Calculations on HfTe2 (hafnium ditelluride) (space group P63mc, no. 186) with r2SCAN+rVV10 yield a bulk modulus of 26 GPa.
With r2SCAN+rVV10, we obtain for WReSe4 (space group Pm, no. 6) a computed band gap of 0.0 eV.
With DFT-LDA, we obtain for GeSi4C5 (space group I-4) (-3% uniaxial strain along [110], other dimensions held) a mean electron effective mass of 0.29 electron masses.
Calculations on SnGeO4 (space group Cmmm) (+0.75% shear strain between [010] and [001]) with DFT (PBE) yield a mean distance to the nearest neighbour of 1.949 Å, a shortest distance from O to its first shell of neighbours of 1.909 Å and a longest distance from O to its first shell of neighbours of 2.108 Å.
Calculations on a 2D sheet of Hf2ZrS4Se2 with HSE06@PBE yield an ionization potential of 6.5 eV.
Calculations on MgSnS2 (space group P4mm) (on the lattice of CdSnS2) with rev-vdW-DF2 yield a mean distance to the nearest neighbour of 2.598 Å and a mean distance from the Mg site to its 4 nearest neighbours of 2.521 Å.
With PW91, we obtain for Si (space group Pm-3m) (at 5 GPa) a density of states within about 0.2 eV of the Fermi level of 0.416 states/eV per atom and a mean Fermi velocity of 13.16 10⁵ m/s.
Calculations on a sheet of LiGaI4 with AM05 yield an electron affinity of 5.0 eV.
Calculations on rock-salt NaBr (space group Fm-3m) (-3.6% biaxial strain in the (001) plane, other dimensions held) with GW (G0W0 from PBE) yield a computed band gap of 7.0 eV. In experiments on unstrained NaBr (NaCl structure, Fm-3m), the band gap is 7.5 eV.
Calculations on Mo2SSe2Te (space group P3m1, no. 156) ([0001] axis strained by -2.25%, remaining dimensions unchanged) with DFT (PBEsol) yield a computed smallest direct gap of 0.851 eV.
With DFT (PBE), we obtain for Fe3Co2Pt (space group P2/m) a net magnetic moment of 2.0 μB per atom.
With r2SCAN+rVV10, we obtain for ordered W0.5Mo0.5S2 (space group Pmma, no. 51) (under 1 GPa pressure) a volume of 18 Å³ per atom.
Calculations on GeSiO4 (space group C2221) with WC yield a mean electron effective mass of 0.55 electron masses.
Calculations on CoRuSi2Ge2 (space group R-3m, no. 166) with PET-OMat-S (machine-learned potential) yield an elastic constant C44 of 54.70 GPa.
Calculations on Zn2AsI (space group R-3m, no. 166) with DFT (PBE) yield a density of states within about 0.2 eV of the Fermi level of 0.250 states/eV per atom and a mean Fermi velocity of 6.337 10⁵ m/s.
With DFT (PBE), we obtain for InCuSc2O4 (space group P-6m2, no. 187) (in the InCuGa2O4 lattice) (remark: doubtful) a shear modulus (Hill average) of 49.76 GPa, a Young's modulus (Hill average) of 137.6 GPa and a Poisson's ratio (Hill average) of 0.382.